1. rutile germania, Rh_Ge defect, net spin 2 μB at charge +1 and 1 μB at charge 0: DD-r2SCAN (remark: such values missed their lab check) relaxation energy (charge +1, from the geometry of charge 0) 0.71 eV, Huang Rhys factor (charge +1, from the geometry of charge 0) 9.6, effective phonon energy (charge +1, along the +1/0 configuration coordinate) 64 meV, relaxation energy (charge 0, from the geometry of charge +1) 0.73 eV, Huang Rhys factor (charge 0, from the geometry of charge +1) 9.8, effective phonon energy (charge 0, along the +1/0 configuration coordinate) 66 meV